Simulation summary

## β-Ga2O3 (C2/m), Pb on Ga's site, charge -1, on the Ga site with 6 O at 1.94 to 2.07 Å, atom: Ga with 6 O at 1.90 to 2.05 Å, 3.1 Å from the defect
HSE06 ΔSCF on r2SCAN geometries results
remark: such values missed their lab check, which had only other elements
Ga 2p core-level shift relative to the same site in the perfect crystal: -0.50 eV
Ga 2p core-level binding energy shift relative to the average over Ga sites in the perfect crystal: -0.54 eV

## amorphous indium-gallium oxide (2:1 In:Ga), Ga atom (neighbours O at 1.83, 1.83 and 1.84 Å; H at 1.57 Å; nearest metal In at 3.21 Å; 1.58 Å from the defect) at interstitial H (charge -1; as H on metal; nearest metals Ga at 1.6 Å, In at 2.1 Å, In at 2.6 Å, In at 3.2 Å and In at 3.5 Å)
HSE06 ΔSCF on r2SCAN geometries results
remark: not checked against measurements; a learned potential made the glass; usually not the lowest form at this charge; without the cell's charged background, about 0.2 eV higher per unit of positive charge
ΔBE(Ga 2p) relative to the Ga mean in the defect-free film: -0.44 eV

## amorphous gallium-zinc oxide (5:1 Ga:Zn), Ga atom (neighbours O at 1.84, 1.86 and 1.89 Å; H at 1.58 Å; nearest metal Ga at 2.77 Å; 1.58 Å from the defect) at an O vacancy with one H 2.4 Å away (charge -1; as H on metal; the missing O was bonded to 2 Ga and 1 Zn; the metals nearest to the vacant site are Ga at 1.5 Å, Zn at 1.7 Å, Ga at 2.1 Å, Ga at 2.6 Å and Ga at 2.9 Å)
LAK ΔSCF on r2SCAN geometries results
remark: not checked against measurements; a learned potential made the glass; metals trap two of the electrons; without the cell's charged background, about 0.2 eV higher per unit of positive charge
ΔBE(Ga 2p) relative to the Ga mean in the defect-free film: -0.60 eV

## amorphous indium-gallium oxide (1:5 In:Ga), metal with a share of the trapped electrons at an O vacancy holding one H (charge -1; with two electrons trapped on metals)
HSE06 ΔSCF on r2SCAN geometries results
remark: not checked against measurements; a learned potential made the glass; without the cell's charged background, about 0.2 eV higher per unit of positive charge; some sites may ionize in a larger cell; some sites aren't minima in HSE06; some sites include a lasting rearrangement of the glass; most sites are probably less stable than at charge +1
Ga 2p XPS binding-energy shift from the element's average in the defect-free film (mean over 42 Ga-occupied sites): -0.65 eV
ΔEB(Ga 2p) relative to the Ga average in the defect-free film (minimum of 42 Ga sites): -1.60 eV
highest Ga 2p core-level shift among 42 Ga sites, relative to the mean Ga 2p binding energy of the defect-free film: -0.19 eV
Ga 2p XPS binding-energy shift from the element's average in the defect-free film (mean over the 25 sites 3-fold coordinated by O): -0.67 eV
average Ga 2p binding energy of the 9 sites bonded to 3 O and 1 H minus the average for Ga in the defect-free film: -0.68 eV
Ga 2p XPS binding-energy shift from the element's average in the defect-free film (mean over the 6 sites 4-fold coordinated by O): -0.58 eV

## amorphous indium gallium zinc oxide with an atomic ratio of In:Ga:Zn = 1:4:1, Ga atom (neighbours O at 1.89, 1.94, 2.04 and 2.06 Å; H at 1.59 Å; nearest metal Ga at 3.06 Å; 1.59 Å from the defect) at an O vacancy holding one H (charge +1; as H on metal; the missing O was bonded to 1 In and 2 Ga; nearest metals Ga at 2.0 Å, In at 2.1 Å, Ga at 2.2 Å, Ga at 3.1 Å and In at 3.6 Å)
HSE06 ΔSCF on r2SCAN geometries results
remark: not checked against measurements; a learned potential made the glass; without the cell's charged background, about 0.2 eV higher per unit of positive charge
ΔBE(Ga 2p) relative to the Ga mean in the defect-free film: -0.52 eV

## amorphous indium gallium zinc oxide with an atomic ratio of In:Ga:Zn = 3:2:1, Ga atom (with a share of the trapped electrons; neighbours O at 1.87, 1.91 and 1.98 Å; nearest metal In at 2.68 Å; 1.53 Å from the defect) at an O vacancy (charge 0; the missing O was bonded to 2 In, 1 Ga and 1 Zn; nearest metals Ga at 1.5 Å, In at 2.1 Å, In at 2.6 Å, Zn at 2.9 Å and Zn at 3.0 Å)
LAK ΔSCF on r2SCAN geometries results
remark: not checked against measurements; a learned potential made the glass
ΔBE(Ga 2p) relative to the Ga mean in the defect-free film: -0.56 eV